Computed values

Within PBEsol ΔSCF on r2SCAN+rVV10 geometries, a surface Ti atom (bonded to 5 O and H; 1.7 Å below the adsorbate-free surface's top heavy atom) beside intact adsorbed SiH2Cl2 on anatase TiO2(001) hydroxylated to 4.7 terminal OH groups/nm² (coverage 0.78 × 10¹⁴ cm⁻²) (remark: its lab check passed, but had no case like this; the real surface's full reconstruction is left out; partly dissociated, with a bond stretched by over 18%; less sure for a transition metal in a compound) is found to have a XPS chemical shift of Ti 2p3/2 from the substrate component of 0.04 eV.